First-principles data

Formula  Symmetry  Case  Theory  Calculated E_gap [eV]  experiment
CaCl2  R-3m  sheet, 1 layer  HSE06@PBE  7.6  bulk CaCl2 (Pnnm): band gap = 10.5 eV (single crystal, XPS and quantum yield)